Computed values

β-Si3N4 (space group P63/m), B on Si's site next to Si on N's site, charge +2, C1 symmetry | r2SCAN | average B–N bond length over 2 bonds to the defect B: 1.452 Å | net integrated spin magnetization: 0 Bohr magnetons
amorphous In-Ga-Zn oxide (In:Ga:Zn = 2:1:2), Zn atom (bonded to 4 O; 3.57 Å from the defect) at an O vacancy holding one H (charge -1; as H on metal; the missing O was bonded to 3 In; nearest metals In at 2.1 Å, In at 2.1 Å, In at 2.2 Å, Ga at 3.3 Å and In at 3.3 Å) | r2SCAN (remark: not checked against measurements; a learned potential made the glass; metals trap two of the electrons, and in HSE06 such forms are almost never as stable as charge +1; without the cell's charged background, about 0.2 eV higher per unit of positive charge; with the core hole its sign may differ) | initial-state contribution to the Zn 1s binding energy shift from the average over Zn atoms in the defect-free film: 0.11 eV | initial-state ΔBE(Zn 1s) vs. the same atom without the defect: 0.01 eV
Al0.75Sc0.25N (wurtzite), Y content 8.33% of cation sites, (0001) film, -2% epitaxial strain, one Al32Sc12Y4N48 SQS supercell | PBEsol (remark: the same calculation in r2SCAN+rVV10 missed its lab check) | thickness-mode electromechanical coupling coefficient kt²: 12.3 %
reaction Ta((CH3)3CN)(N(CH3)2)* → Ta((CH3)3CN)* + N(CH3)2* on Si-terminated TaSi2(10-12) | RPBE//rev-vdW-DF2 (remark: the barrier may be too low, as DFT didn't follow the whole path) | activation energy from the adsorbed reactant: 1.26 eV
bare Ru(0001), reaction TiCl2* → TiCl* + Cl* (further dissociation; following TiCl4 → TiCl3* + Cl* and then TiCl3* → TiCl2* + Cl*; the grafted Ti is bonded to four Ru of the surface), 1.01 nm² cell | r²SCAN+rVV10 | d(Ti–Cl) at the TS (bond cleaved): 3.34 Å | lower bound on the TS imaginary frequency: 93 cm^-1
diffusion of the Al vacancy along the (211) twin boundary in θ-CuAl2 | RPBE (remark: not checked against measurements) | barrier height for diffusive migration along [01-1]: 0.65 eV | E_m in the plane, perpendicular to [01-1]: 0.65 eV | lowest activation energy for migration along the boundary minus that in the bulk: 0.13 eV | migration barrier in the easiest direction minus the bulk's, plus the segregation energy: -0.46 eV
[Fe(C3H4N2)(OH)(H2O)4]2+ cation in aqueous media, octahedral, sextet, ligand bound by 1 ring N, protonated at ring N; ligand, in any protonation state: imidazole | B3LYP-D4/C-PCM with 12 explicit outer waters (remark: a structure keeps a stray imaginary mode) | average distance from iron to the nitrogen donor in the ligand's ring: 2.093 Å | average Fe–OH bond length: 1.863 Å | mean Fe–O(water) bond distance: 2.122 Å | hydrogen-bond number N_HB (donor: solute, acceptor: outer waters): 10 | number of hydrogen bonds accepted from outer-sphere water molecules: 3
single gas-phase pair of neutral Fe and Au atoms, lowest-energy state found, zero impact parameter, as a function of c.m. collision energy | scalar-relativistic r²SCAN (remark: not checked against measurements) | distance of closest approach at 1 eV: 1.824 Å | distance of closest approach at 3 eV: 1.740 Å | distance of closest approach at 10 eV: 1.577 Å | distance of closest approach at 30 eV: 1.363 Å | distance of closest approach at 100 eV: 1.097 Å | distance of closest approach at 300 eV: 0.868 Å
the reaction N2* → 2 N* on Sc/Si-terminated ScSi(010) (axes c < a < b) | harmonic transition-state theory on optB88-vdW//rev-vdW-DF2 (remark: the same calculation in rev-vdW-DF2 missed its lab check on barriers; an earlier saddle may be higher; no saddle was found on the path) | log10 of the forward rate coefficient in s⁻¹ at 200 °C: 11.3 | log10 of the forward rate coefficient in s⁻¹ at 300 °C: 11.6 | log10 of the forward rate coefficient in s⁻¹ at 400 °C: 11.8 | log10 of the reaction probability per gas-surface collision at 300 °C: 0.0
reaction H2* + Cl* → HCl* + H* on Si-terminated C54-TiSi2(111) | harmonic transition-state theory on rev-vdW-DF2 (remark: this method missed its lab check on barriers; DFT didn't follow the whole path) | 200 °C forward rate constant per site at unit coverages, log10(k/s⁻¹): 0.7 | 300 °C forward rate constant per site at unit coverages, log10(k/s⁻¹): 2.2 | 400 °C forward rate constant per site at unit coverages, log10(k/s⁻¹): 3.2 | log10 of the reverse rate constant in s⁻¹ at 300 °C, per site at unit coverages: 9.6
interstitial N at the coincidence interface of C54 TiSi2(001) with two sheets of graphene, one solute atom per 0.59 nm², matched at 1:4 surface cells, rotated by 0.1°, graphene strained by -2.8% and -3.4%, with a the shortest axis and c the longest | r²SCAN+rVV10 (remark: the same calculation in r2SCAN missed its lab check; an idealized interface, with no sites tried inside the graphene; may not be fully relaxed) | free-surface minus interface segregation energy per solute atom (Rice-Wang, negative = embrittling), with the solute on the TiSi2 fracture surface: -0.36 eV | solute-induced change in the work of separation per unit area, with the solute left on the TiSi2 fracture surface: -0.10 J m⁻²
wurtzite-type GaN with calcium substituted on 8.33% and titanium on 8.33% of the cation sites, zero external stress, random alloy modelled by one Ga40Ca4Ti4N48 SQS | r2SCAN (remark: the same calculation in r2SCAN+rVV10 missed its lab check) | ε_∞,⊥: 5.76 | ε_∞ parallel to c: 5.99
SiC (space group F-43m), (110) antiphase boundary, with in-plane displacement from the ideal configuration, p-type, carrier density 10×10²⁰ cm⁻³ | r2SCAN (remark: not checked against measurements) | fault energy per unit area: 1991 mJ/m²
amorphous InGaZnO4, In atom (bonded to 5 O at 2.06 to 2.26 Å), defect-free, quenched sample 8 | HSE06 on r²SCAN geometries (remark: such values missed their lab check, which had only other elements; a learned potential made the glass) | quadrupole coupling constant C_Q of ¹¹⁵In: -238 MHz
Si(100)-(2×1), with one H on each dimer atom versus amorphous SiO2 with 4.1 OH per nm², initial uptake of tricarbonyl(trimethylenemethane)ruthenium after the inhibitor trimethoxy(propyl)silane (100 Pa; a full layer wherever it stays), precursor at 10 Pa | transition-state theory on r²SCAN+rVV10 (no better than guessing on published processes) (remark: this method missed its lab check on sticking probabilities; first steps on ideal surfaces, not a film's selectivity; one patch of a glass that a learned potential made; the limits are for a further step that takes 1 s or no time; the reference surface relaxed to a lower form; the slab has a lower form; this approach missed its lab check on selectivity; uptake on H-terminated Si is rough) | lower limit of log₁₀[r_uptake(H-terminated Si)/r_uptake(SiO2)] at 250 °C: -7.7 | lower limit of log₁₀[r_uptake(H-terminated Si)/r_uptake(SiO2)] at 350 °C: -6.6 | high end of the range of log10(rate of uptake on Si with H termination / rate on SiO2) at 250 °C: -6.2 | high end of the range of log10(rate of uptake on Si with H termination / rate on SiO2) at 350 °C: -3.3
(101) face of alpha-cristobalite SiO2 carrying 4.9 hydroxyls per square nanometre as single silanols, N atom (in C8H20MoN3; bonded to 2 H and Mo; accepting an H bond from O) of the adsorbed product of the step O-Mo(NtBu)2(NMe2)* + NH3 → O-Mo(NtBu)2(NH2)* + HNMe2 (earlier: Mo(NtBu)2(NMe2)2 binds at O-H and loses NMe2 as HNMe2), 0.61 nm⁻² coverage | HSE06 ΔSCF on r²SCAN+rVV10 geometries (remark: its lab check passed, but had no case like this; the product may have lower forms) | binding energy E_b of the nitrogen 1s level with respect to the vacuum level of the surface without adsorbates (calibrated to one measured line): 404.14 eV